Calculated properties

GaSnSr2 (Amm2); MS-PBEl; electronic density of states near the Fermi level (within about 0.2 eV): 0.357 states/eV per atom; average Fermi velocity: 3.861 10⁵ m/s
CoRu2 (P-62m); GGA-PBEsol; electronic density of states near the Fermi level (within about 0.2 eV): 1.177 states/eV per atom; direction-averaged Drude plasma frequency: 4.610 eV; intraband plasma energy for polarisation parallel to the c axis: 5.415 eV; product of resistivity and electron mean free path, averaged over directions: 8.252 10⁻¹⁶ Ω m²; bulk resistivity × MFP, basal plane: 10.32 10⁻¹⁶ Ω m²; c-axis resistivity–mean free path product: 5.888 10⁻¹⁶ Ω m²
ZrRu2Sn (Fm-3m), -1% biaxial strain in the (001) plane; rev-vdW-DF2; electronic density of states near the Fermi level (within about 0.2 eV): 0.114 states/eV per atom; energy difference ΔE with respect to the unstrained lattice: 3.870 meV/atom; mean in-plane stress (negative in compression): -3.678 GPa
AlBa2Zn2 (Immm); DFT-LDA; electronic density of states near the Fermi level (within about 0.2 eV): 0.712 states/eV per atom
AuC2Hf4Si (P-6m2), with the lattice vectors of Ta4AuSiC2; r²SCAN+SOC; electronic density of states near the Fermi level (within about 0.2 eV): 0.391 states/eV per atom
BaGa2H2 (P-3m1); HSEsol; electronic density of states near the Fermi level (within about 0.2 eV): 0.030 states/eV per atom
GeW2 (P-3m1); HSE06 hybrid DFT; electronic density of states near the Fermi level (within about 0.2 eV): 0.408 states/eV per atom; average Fermi velocity: 7.762 10⁵ m/s
ordered Tl2Sb0.5P0.5Bi (I-4); MVS; electronic density of states near the Fermi level (within about 0.2 eV): 0.028 states/eV per atom
CGaMo2 MAX phase, -1% (0001) biaxial strain; r²SCAN+rVV10; electronic density of states near the Fermi level (within about 0.2 eV): 0.513 states/eV per atom; energy difference ΔE with respect to the unstrained lattice: 1.740 meV/atom; mean in-plane stress (negative in compression): -2.366 GPa
ordered V2Si0.5Sn0.5C (P-6m2), with the lattice vectors of V4GaSnC2; r²SCAN+SOC; electronic density of states near the Fermi level (within about 0.2 eV): 0.705 states/eV per atom
TiAgZnAl (F-43m); r2SCAN meta-GGA; electronic density of states near the Fermi level (within about 0.2 eV): 0.597 states/eV per atom; average Fermi velocity: 3.114 10⁵ m/s; direction-averaged Drude plasma frequency: 3.636 eV; product of resistivity and electron mean free path, averaged over directions: 15.85 10⁻¹⁶ Ω m²
PtS4Se2V2 (C2/m), with the lattice vectors of PtNb2S4Se2; r²SCAN+D3(BJ); electronic density of states near the Fermi level (within about 0.2 eV): 0.200 states/eV per atom
As2In5N2P (R3m), +1.6% (0001) biaxial strain; DFT-LDA; electronic density of states near the Fermi level (within about 0.2 eV): 0.091 states/eV per atom
ordered ScTe0.5Se0.5 (P6_3/mmc); GGA-PBEsol; electronic density of states near the Fermi level (within about 0.2 eV): 0.373 states/eV per atom; G_H: 44.53 GPa; E_VRH: 113.2 GPa; elastic stiffness c11: 119.8 GPa; elastic stiffness c12: 57.39 GPa; elastic stiffness c13: 63.62 GPa
AgPd2Zr (I4/mmm); r²SCAN-L; electronic density of states near the Fermi level (within about 0.2 eV): 0.423 states/eV per atom; average Fermi velocity: 4.950 10⁵ m/s
Ta2Co3Cu (R-3m), +4.5% shear strain between [0001] and [1-100]; optB86b-vdW; electronic density of states near the Fermi level (within about 0.2 eV): 1.081 states/eV per atom
ordered ZrS1.5Te0.5 (P3m1), -0.5% (0001) biaxial strain; r²SCAN+rVV10; electronic density of states near the Fermi level (within about 0.2 eV): 0.214 states/eV per atom; energy difference ΔE with respect to the unstrained lattice: 0.601 meV/atom; mean in-plane stress (negative in compression): -0.661 GPa
InIr7 (Fm-3m); r2SCAN meta-GGA (remark: doubtful); electronic density of states near the Fermi level (within about 0.2 eV): 0.695 states/eV per atom
IrPrSi (P4/nmm); LDA+SOC (remark: 4f moments left out); electronic density of states near the Fermi level (within about 0.2 eV): 0.719 states/eV per atom; largest atomic spin magnetic moment: 0.000 Bohr magnetons
MgZr3 (Cmcm); r2SCAN meta-GGA; electronic density of states near the Fermi level (within about 0.2 eV): 0.998 states/eV per atom; G_H: 26.02 GPa; E_VRH: 70.32 GPa; ν_H: 0.351; longitudinal wave speed c_L in a polycrystal: 4.589 km/s; v_t (polycrystal): 2.197 km/s
Al3Ni2 (Cmmm); HSE06 hybrid DFT; electronic density of states near the Fermi level (within about 0.2 eV): 0.308 states/eV per atom
AgHg2GaO4 (I-42m); LDA (VWN); electronic density of states near the Fermi level (within about 0.2 eV): 0.305 states/eV per atom
SiPb (Iba2); DFT-LDA; electronic density of states near the Fermi level (within about 0.2 eV): 0.246 states/eV per atom
C4HfMo2Nb (Pmm2); r2SCAN meta-GGA; electronic density of states near the Fermi level (within about 0.2 eV): 0.433 states/eV per atom
LaScAl2 (Fm-3m), on the lattice of LaScZn2; PBEsol+SOC; electronic density of states near the Fermi level (within about 0.2 eV): 0.435 states/eV per atom; average Fermi velocity: 4.256 10⁵ m/s
Mo2Si6V (C222); GGA-PBEsol; electronic density of states near the Fermi level (within about 0.2 eV): 0.314 states/eV per atom; G_H: 164.2 GPa; E_VRH: 390.9 GPa; ν_H: 0.190; longitudinal wave speed c_L in a polycrystal: 8.567 km/s; v_t (polycrystal): 5.300 km/s
molybdenum monocarbide (Cmcm), with the lattice vectors of MoB; HSE06 hybrid DFT; electronic density of states near the Fermi level (within about 0.2 eV): 0.337 states/eV per atom; average Fermi velocity: 7.021 10⁵ m/s
Al2SiZr (I4/mmm); TM; electronic density of states near the Fermi level (within about 0.2 eV): 0.420 states/eV per atom; average Fermi velocity: 5.142 10⁵ m/s; direction-averaged Drude plasma frequency: 4.812 eV; basal-plane Drude plasma energy ħω_p: 4.474 eV; intraband plasma energy for polarisation parallel to the c axis: 5.424 eV; product of resistivity and electron mean free path, averaged over directions: 12.61 10⁻¹⁶ Ω m²
ordered In0.5Ga1.5PBi (Pm); LAK; electronic density of states near the Fermi level (within about 0.2 eV): 0.093 states/eV per atom
4H-silver; HISS; electronic density of states near the Fermi level (within about 0.2 eV): 0.230 states/eV per atom; average Fermi velocity: 15.41 10⁵ m/s
TaWSi2C4 (P3m1); revTPSS; electronic density of states near the Fermi level (within about 0.2 eV): 0.412 states/eV per atom
B2Co3Y (P6/mmm); TM; electronic density of states near the Fermi level (within about 0.2 eV): 0.545 states/eV per atom